Simulation summary

formula & space group & case & functional & remark & result \\
\hline
Ti2Ta2Pt4Al5Cu3 & Fmm2 & - & DFT (PBEsol) & - & ΔEf -0.46 eV per atom \\
VIn2Ga2 & Fmmm & - & BEEF-vdW & doubtful: it includes the strain energy of another functional's geometry & ΔEf 0.04 eV per atom \\
La2ScZn(110) & P4mm & 10.0 Å thin film & hybrid DFT (HSE06) & doubtful: it includes the strain energy of another functional's geometry & γ_surf 0.81 J/m² \\
ordered Ge1.5Si1.5C2 & C2 & - & r²SCAN+SOC & - & DOS within ~0.4 eV of EF 0.121 states/eV per atom \\